β-trisilicon tetranitride, Nᵢ, charge -1, C1 symmetry, local vibrational mode: the highest of 2 found about its light atoms, in a phonon gap; r²SCAN (remark: the structure may be metastable in r2SCAN; the defect has a further local mode, which wasn't calculated); proportion of the vibrational mode's kinetic energy localised on the nitrogen of the defect 0.29; mode kinetic energy fraction on N at 1.54 Å from the defect's N 0.25; fraction of the mode's kinetic energy on a nearby Si atom 0.10; fraction of the mode's kinetic energy on a nearby N atom 0.08; kinetic energy fraction of the mode localized on a Si neighbor at 1.70 Å from the defect N 0.06; polar angle θ of the displacement relative to c (defect N) 75 °
low-density amorphous InGaZnO₄ (5.24 g/cm³), In atom (bonded to 5 O; 3.77 Å from the defect) at an O vacancy holding one H (charge +1; as H on metal; the missing O was bonded to 1 In, 1 Ga and 1 Zn; nearest metals Ga at 1.6 Å, Zn at 2.1 Å, In at 2.5 Å, Zn at 3.0 Å and In at 3.6 Å); r²SCAN (remark: not checked against measurements; a learned potential made the glass; without the cell's charged background, about 0.2 eV higher per unit of positive charge; with the core hole its sign may differ); initial-state In 1s core-level binding energy shift relative to the In average in the defect-free film 0.31 eV; initial-state In 1s core-level binding energy shift relative to the same atom in the defect-free structure 0.04 eV
α-cristobalite SiO₂(101) terminated by 4.9 non-geminal single silanol groups per nm², reaction O-WCl4* + AlHMe2 → O-WHCl3* + AlMe2Cl (ligand swap with a co-reactant; following O-H* + WCl5 → O-WCl4* + HCl; the grafted W is bonded to one O and one OH of the surface), 1.63 nm² supercell; rev-vdW-DF2//r²SCAN+rVV10 (remark: not checked against measurements); E_ads before reaction (negative = bound) -1.54 eV; energy change on going from the separated reactants to the separated products -0.63 eV; ΔE_rxn from the separated reactants to the separated products, at the most favourable site found -0.63 eV; reaction energy ΔE, separated reactants → adsorbed products (before desorption) -1.62 eV; desorption energy of the gaseous product 0.98 eV
wurtzite AlN with Be on 4.17% of the cation sites and Zr on 4.17% of the cation sites, stress-free, one quasi-random Al44Be2Zr2N48 cell; HSE (remark: not checked against measurements); a lattice parameter 3.119 Å; c-axis lattice parameter 4.963 Å
the reaction Co(Me-amd)* → Co* + Me-amd* on Co/Si-terminated CoSi(100), Me-amd: N,N'-dimethylacetamidinate; r²SCAN+rVV10//rev-vdW-DF2 (remark: the same calculation in rev-vdW-DF2 missed its lab check; the energy of spin polarization is rev-vdW-DF2's; the slab's lower magnetic state isn't used); activation energy (Ea) relative to the adsorbed reactant state 0.73 eV
diamond cubic Si (space group Fd-3m), C on Si's site next to interstitial Co, charge 0, C2v symmetry, local vibrational mode: the 2nd highest of 3 found about its light atoms; r²SCAN (remark: further local modes may be missing); ¹²C→¹³C isotope shift of the harmonic frequency for the defect's C atom -19.9 cm^-1; change in harmonic wavenumber when one silicon-28 atom 1.98 Å from the defect's carbon is replaced by silicon-30 -2.1 cm^-1
surface reaction CH₃CCH₂N(CH₃)CH₃_ads → CH₃CCHN(CH₃)CH₃_ads + H_ads on NiAl(110), Al/Ni termination; r²SCAN+rVV10//rev-vdW-DF2 (remark: the same calculation in rev-vdW-DF2 missed its lab check); activation energy (Ea) relative to the adsorbed reactant state 0.42 eV
one Ni atom on free-standing monolayer 1H-MoS2 with a vacancy of one Mo and all its six S neighbours, where it lands; r²SCAN+rVV10 (remark: this method missed its lab check); distance from the sheet's mid-plane 0.00 Å